Calculated properties

compound & space group & system & functional & remark & result \\
\hline
gas-phase reaction Rh(hfac)(C2H4)2 → Rh(C2H4)2 + hfac & - & hfac: hexafluoroacetylacetonato & a collision-limit estimate on ωB97M-V//PBE0-D3(BJ) & not checked against measurements; unsure, as CCSD(T) disagrees & log10 of an upper bound on the high-pressure rate constant in s⁻¹ (200 °C) -21.1; log10 of an upper bound on the high-pressure rate constant in s⁻¹ (300 °C) -13.6; log10 of an upper bound on the high-pressure rate constant in s⁻¹ (400 °C) -8.4 \\
Si–Si cleavage step in silicon wet etching by aqueous HO$_{2}$⁻ (cluster model Si(OH)$_{3}$-SiH$_{3}$, no O–O cleavage) & - & 3 further explicit waters, etchant at 1 mol/L, associative path & ωB97M-V/C-PCM//B3LYP-D4 & this method missed its lab check & Gibbs energy of the product complex relative to the separated reactants (25 °C) -100.9 kJ/mol \\
silicon & - & yttrium at an interstitial site (Y$_\text{i}$), net spin 1 μB at charge +2 and 2 μB at charge +1 & DD-r²SCAN & the spin is unsure & mass-weighted displacement ΔQ between the charge states (+2/+1) 0.92 amu^½ Å; largest displacement of an atom between the charge states (+2/+1) 0.06 Å \\
gaseous Re(OH)2 & - & name: dihydroxorhenium & ωB97M-V//ωB97X-D3(BJ) & a ground state's spin is unsure & Re 6s share of the orbital emptied by vertical ionization 59 %; Re 5d share of the orbital emptied by vertical ionization 38 %; root-mean-square radius of the orbital emptied by vertical ionization 1.6 Å \\
free pair of neutral oxygen and lutetium atoms & - & lowest electronic state found, spin-unrestricted & scalar-relativistic r²SCAN & - & net number of unpaired spins (0.2 Å apart) 1; net number of unpaired spins (0.25 Å apart) 1; net number of unpaired spins (0.3 Å apart) 1; net number of unpaired spins (0.35 Å apart) 1; net number of unpaired spins (0.4 Å apart) 3; net number of unpaired spins (0.45 Å apart) 3 \\
pristine Ru(0001) & - & HfCl4 adsorbed on a full inhibitor layer of bis(dimethylamino)dimethylsilane (bound by SiMe2(NMe2)2 → SiC6H17N2* + ½ H2; 1.9 per nm²), less one molecule per cell,, 1.57 nm² cell, gas at 10 Pa & transition-state theory on r²SCAN+rVV10 & not checked against measurements; with estimated vibrations & log10 of the equilibrium fractional coverage by the intact molecule, ignoring reactions (250 °C) 0.0 \\
formation of the SnBr⁺/Cl⁻ ion pair in electron collisions with free SnClBr molecules & - & - & B2GP-PLYP-D3(BJ)//ωB97X-D3(BJ) & not checked against measurements & thermochemical threshold energy at 0 K 7.41 eV \\
alpha-quartz silicon dioxide & P3$_{2}$21, trigonal & substitutional carbon on the silicon site (CSi), charge 0 & DFT-r2SCAN & - & Bader charge of O (mean over 4 atoms 1.4 Å from the defect's centre) -1.40 e; Bader charge of Si (one atom 2.8 Å from the defect's centre) 3.23 e; Bader charge of Si (mean over 3 atoms 2.9 Å from the defect's centre) 3.23 e; Bader charge of O (mean over 3 atoms 3.4 Å from the defect's centre) -1.62 e; Bader charge of O (one atom 3.5 Å from the defect's centre) -1.61 e; Bader charge of O (mean over 3 atoms 3.7 Å from the defect's centre) -1.62 e \\
monoclinic zirconium dioxide & - & substitutional chromium on the zirconium site (CrZr), net spin 0 μB at charge +2 and 1 μB at charge +1 & DD-r²SCAN & the same atoms are lower as another defect; the spin is unsure & mass-weighted displacement ΔQ between the charge states (+2/+1) 3.01 amu^½ Å; largest displacement of an atom between the charge states (+2/+1) 0.38 Å \\
interstitial H in amorphous Ga-Zn oxide (Ga:Zn = 1:5) & - & - & DFT-r2SCAN & a learned potential made the glass; not checked against measurements; the RPA puts such levels lower in energy & standard deviation over sites of the transition level (+1/-1, counting only the hydride at -1) 0.20 eV \\
amorphous Si$_{3}$N$_{4}$ surface with 4.3 NH$_{2}$ nm⁻² and 4.3 NH nm⁻² & - & reaction N-H* + HfCl4 → N-HfCl3* + HCl at a full inhibitor layer of benzotriazole (bound by benzotriazole + NH2* → C6H4N3* + NH3; 3.4 per nm²), 1.16 nm² cell, gas at 10 Pa & transition-state theory on ωB97M-V//r²SCAN+rVV10 & not checked against measurements; from a constrained structure, not a true saddle; its edge-sharing tetrahedra may be unusually reactive; one patch of a glass that a learned potential made; the slab has a lower form; with estimated vibrations & log10 of the net rate per site in s⁻¹, ignoring competing reactions (150 °C) -14.4; log10 of the net rate per site in s⁻¹, ignoring competing reactions (250 °C) -12.0; log10 of the net rate per site in s⁻¹, ignoring competing reactions (350 °C) -10.3 \\
second transition state in the aqueous cleavage of the Ga-Sb bond of Ga(OH)2(H2O)-SbH2 (a cluster model of GaSb) by acid hydrolysis with H3O⁺ & - & 3 further explicit waters, etchant at 1 mol/L, hydrolysis; at this point: Ga-O forms and Ga-Sb breaks & B3LYP-D4/C-PCM & - & Ga-Sb distance (bond to the leaving group) 2.682 Å; magnitude of the imaginary frequency 72 cm-1; Ga-O distance (forming bond) 2.814 Å; angle between the forming bond and the bond to the leaving group 173 degrees \\
N at the Ir/TaN coincidence phase boundary, (111) plane of Ir against the Ta-terminated (0001) plane of WC-type TaN & - & one solute atom per 1.02 nm², matched at 16:13 surface cells, rotated by 13.9°, TaN strained by 2.7% and 2.7% & DFT-r2SCAN & not checked against measurements; an idealized interface, with no sites tried inside the TaN & segregation energy from an interstitial site in bulk Ir (negative if bound) (most stable site) -3.09 eV \\
gas-phase reaction HfCp2Cl2 + Si(OH)(CH3)(OSiH3)2 → Hf(OSi(CH3)(OSiH3)2)CpCl2 + CpH & - & second reactant: a molecular model of a silanol beside a methyl; surface modeled: a low-k organosilicate & PW6B95-D3(BJ)//ωB97X-D3(BJ) & not checked against measurements & activation enthalpy at 298 K (from separated reactants, singlet path) 42.5 kJ/mol \\
atomic hydrogen on the cobalt/silicon-terminated (100) face of CoSi precovered with silicon at 16.2 atoms/nm² & - & 1.17 nm² cell & rev-vdW-DF2 & this method missed its lab check on clean surfaces; the surface itself rearranges; the layer rearranges into a lower form than its reference; the layer is metastable & formation energy (against H2(g)) -0.88 eV; change in adsorption energy from the clean surface (positive if weaker) -0.66 eV \\
an isolated pair of neutral Mn and Te atoms & - & lowest electronic state found, head-on collision, by centre-of-mass energy & scalar-relativistic r²SCAN & not checked against measurements & distance of closest approach (at 1 eV) 1.873 Å; distance of closest approach (at 3 eV) 1.792 Å; distance of closest approach (at 10 eV) 1.623 Å; distance of closest approach (at 30 eV) 1.400 Å; distance of closest approach (at 100 eV) 1.118 Å; distance of closest approach (at 300 eV) 0.864 Å \\
•N=Si2 center near the interface of Si$_{4}$O$_{5}$N$_{2}$ on Si(001) & - & 4.6 Å into the amorphous Si4O5N2 from interface 2, total charge 0, reaction: N-H → bare N + H on a nearby anion & RPBE + transition-state theory with a kT/h prefactor & one path at one site in one model; not checked against measurements & log10 of the zero-point-corrected forward rate per second (at 125 °C) -18.8; log10 of the zero-point-corrected forward rate per second (at 400 °C) -5.6; log10 of the zero-point-corrected reverse rate per second (at 125 °C) 8.1; log10 of the zero-point-corrected reverse rate per second (at 400 °C) 10.3 \\
B19 CdAu & Pmma, orthorhombic & r2SCAN structure, axes b < a < c & HSE06 + Boltzmann transport with a constant relaxation time & the same calculation in r2SCAN missed its lab check on Hall coefficients for a constant mean free path; the mean Hall coefficient's sign depends on the scattering that is assumed & ordinary weak-field Hall coefficient at 295 K (negative if electron-like) (field along a) 0.064 ×10⁻¹⁰ m³/C; ordinary weak-field Hall coefficient at 295 K (negative if electron-like) (field along b) -0.122 ×10⁻¹⁰ m³/C; ordinary weak-field Hall coefficient at 295 K (negative if electron-like) (field along c) 0.029 ×10⁻¹⁰ m³/C; ordinary weak-field Hall coefficient at 295 K (negative if electron-like) (averaged over directions) -0.010 ×10⁻¹⁰ m³/C \\
aluminum & Fm$\bar{3}$m, cubic & under a constant hydrostatic pressure of 8 GPa, in tension along [111], other stresses relaxed, stress and strain counted from the hydrostatic state & DFT-r2SCAN & past the first instability in r2SCAN & volume change (at 35% tensile strain) 24.3 % \\
free pair of neutral chromium and silver atoms & - & lowest electronic state found, relative to the separate atoms & scalar-relativistic PBE0 & not checked against measurements & interaction energy (0.25 Å apart) 11454.9 eV; interaction energy (0.3 Å apart) 7389.7 eV; interaction energy (0.35 Å apart) 4966.0 eV; interaction energy (0.4 Å apart) 3464.2 eV; interaction energy (0.45 Å apart) 2488.7 eV; interaction energy (0.5 Å apart) 1838.2 eV \\
amorphous InGaZnO4 of low density (4.75 g/cm³) & - & O atom (neighbours Ga at 1.83 Å (which has 4 O), Zn at 2.00 Å (4 O), In at 2.06 Å (5 O)), defect-free, quenched sample 7 & LAK ΔSCF on r²SCAN geometries & not checked against measurements; a learned potential made the glass & core-level O 1s binding-energy shift (relative to its element's mean in the defect-free film) 0.15 eV \\
SiCl adsorbed on C54-TiSi$_{2}$(111) with Si termination & - & - & rev-vdW-DF2 & this method missed its lab check & formation energy (against SiH4(g), HCl(g) and H2(g)) -1.02 eV \\
aqueous cleavage of the Si-O bond of SiF2-O in the ring SiF2O(SiH2O)3 (a cluster model of SiO2) by water & - & 3 further explicit waters, in pure water, associative path & ωB97M-V/C-PCM//B3LYP-D4 & this method missed its lab check & Gibbs energy barrier at 25 °C (largest rise from the reactants or any minimum reached first) 55.7 kJ/mol; log10 of the Eyring rate per bond in s⁻¹ (25 °C, in pure water) 3.0 \\
gas-phase ion-pair formation e⁻ + Ir(hfac)(CO) → Ir(CO)⁺ + hfac⁻ + e⁻ & - & hfac: hexafluoroacetylacetonato & ωB97M-V//ωB97X-D3(BJ) & not checked against measurements & thermochemical threshold energy at 0 K 8.08 eV \\